Computed values

- ZnIn2CrO6 (P1): r2SCAN+U electron density of states mass 7.5 m_e, effective density of conduction states at 300 K 5.2e+20 per cm³, distance to the next conduction band of its spin 1.62 eV, distance to the conduction bottom of the other spin 1.60 eV, hole mass 4.5 m_e, hole density of states mass 5.3 m_e
- 27R-SiC: r2SCAN meta-GGA electron density of states mass 0.98 m_e, effective density of conduction states at 300 K 2.4e+19 per cm³, distance to the next conduction band 0.30 eV, hole mass 1.4 m_e, hole density of states mass 2.3 m_e, effective density of valence states at 300 K 8.8e+19 per cm³; vs measured: SiC (4H, P63mc): hole mass = 1 m_e (density-of-states)
- Cs3Na2UCl9 (No. 164): r2SCAN+U electron density of states mass 11 m_e, effective density of conduction states at 300 K 8.8e+20 per cm³, distance to the next conduction band of its spin 0.00 eV, distance to the conduction bottom of the other spin 0.91 eV, hole mass 27 m_e, hole density of states mass 9.4 m_e
- orthorhombic rubidium vanadium sulfide (RbVS<sub>3</sub>) (Cmc2<sub>1</sub>): r2SCAN+rVV10 electron density of states mass 5.3 m_e, effective density of conduction states at 300 K 3.1e+20 per cm³, distance to the next conduction band 0.00 eV, hole mass 2.0 m_e, hole density of states mass 2.8 m_e, effective density of valence states at 300 K 1.2e+20 per cm³
- cubic francium neptunium chloride (Fr<sub>2</sub>NpCl<sub>6</sub>) (Fm-3m): r2SCAN+rVV10 electron density of states mass 8.2 m_e, effective density of conduction states at 300 K 5.9e+20 per cm³, distance to the next conduction band of its spin 0.00 eV, distance to the conduction bottom of the other spin 0.49 eV, hole mass 20 m_e, hole density of states mass 12 m_e
- SeI2 (Fd-3m): r2SCAN+rVV10 electron density of states mass 0.19 m_e, effective density of conduction states at 300 K 2.1e+18 per cm³, distance to the next conduction band 3.20 eV, hole mass 1.1 m_e, hole density of states mass 4.6 m_e, effective density of valence states at 300 K 2.5e+20 per cm³
- monoclinic copper magnesium oxide (Cu<sub>11</sub>Mg<sub>4</sub>O<sub>15</sub>) (Pm): r2SCAN meta-GGA electron density of states mass 7.8 m_e, effective density of conduction states at 300 K 5.5e+20 per cm³, distance to the next conduction band of its spin 0.01 eV, hole mass 1.6 m_e, hole density of states mass 3.7 m_e, effective density of valence states at 300 K 1.8e+20 per cm³
- monoclinic Rb<sub>2</sub>Cd<sub>2</sub>TeO<sub>6</sub> (C2/m): r2SCAN meta-GGA electron density of states mass 0.38 m_e, effective density of conduction states at 300 K 5.8e+18 per cm³, distance to the next conduction band 3.31 eV, hole mass 7.0 m_e, hole density of states mass 13 m_e, effective density of valence states at 300 K 1.2e+21 per cm³
- orthorhombic rubidium chromium selenide (Rb<sub>2</sub>CrSe<sub>2</sub>) (Ibam): r2SCAN+rVV10 electron density of states mass 11 m_e, effective density of conduction states at 300 K 9.1e+20 per cm³, distance to the next conduction band of its spin 0.83 eV, hole mass 8.9 m_e, hole density of states mass 10 m_e, effective density of valence states at 300 K 8.1e+20 per cm³
- trigonal lanthanum tin iodide (La<sub>2</sub>SnI<sub>2</sub>) (P-3m1): r2SCAN+rVV10 electron density of states mass 1.1 m_e, effective density of conduction states at 300 K 2.8e+19 per cm³, distance to the next conduction band 1.39 eV, hole mass 1.6 m_e, hole density of states mass 3.1 m_e, effective density of valence states at 300 K 1.3e+20 per cm³
- trigonal francium indium chloride (FrIn<sub>3</sub>Cl<sub>8</sub>) (P-3m1): r2SCAN+rVV10 electron density of states mass 0.53 m_e, effective density of conduction states at 300 K 9.8e+18 per cm³, distance to the next conduction band 1.11 eV, hole mass 5.7 m_e, hole density of states mass 7.2 m_e, effective density of valence states at 300 K 4.8e+20 per cm³
- monoclinic Ba<sub>5</sub>Co<sub>5</sub>O<sub>13</sub>Cl (C2/m): r2SCAN+U electron density of states mass 5.9 m_e, effective density of conduction states at 300 K 3.6e+20 per cm³, distance to the next conduction band of its spin 0.00 eV, distance to the conduction bottom of the other spin 0.29 eV, hole mass 19 m_e, hole density of states mass 5.7 m_e